First-principles data

According to CCSD(T)//ωB97X-D3(BJ), the electron-induced dipolar dissociation of gaseous SiCl2Br2 into Cl⁻ and SiClBr2⁺ (remark: not checked against measurements) has a thermochemical threshold energy at 0 K of 8.69 eV.
According to ωB97M-V//ωB97X-D3(BJ), the gas-phase electron-impact dissociative ionization SeH + e⁻ → H⁺ + Se + 2e⁻ (remark: not checked against measurements) has a thermochemical threshold energy at 0 K of 16.65 eV.
At the ωB97M-V//ωB97X-D3(BJ) level, the electron-induced dipolar dissociation of gaseous TeOBr2 into O⁻ and TeBr2⁺ (remark: not checked against measurements) shows a thermochemical threshold energy at 0 K of 10.50 eV.
At the ωB97M-V//ωB97X-D3(BJ) level, the ZnCl2⁻ + AsH3⁺ ion-pair channel of gas-phase ZnCl2(AsH3) under electron impact (remark: not checked against measurements) shows a thermochemical threshold energy at 0 K of 8.90 eV.